Crystal, Symmetry, Theory, Remark, Heat of formation [eV atom⁻¹]
Ti₅Co₄Pt, P4/mmm, SevenNet-0 (machine-learned potential), -, -0.51
ThTeF₂, Pmmn, r2SCAN, -, -3.31
Ba₂La₂O₅, P2₁/c, SevenNet-l3i5 (machine-learned potential), -, -3.02
Co3Ir2Si5, C2/m, PBEsol, -, -0.48
Cd₄SnO₅, I4, MACE-MPA-0 (machine-learned potential), -, -1.14
TiNi₅, Cmmm, SevenNet-l3i5 (machine-learned potential), -, -0.34
Ca2Pd2Zn, Immm, rMS-RPBEl, doubtful: it includes the strain energy of another functional's geometry, -0.63
CuInSn, R3m, PBEsol, -, 0.12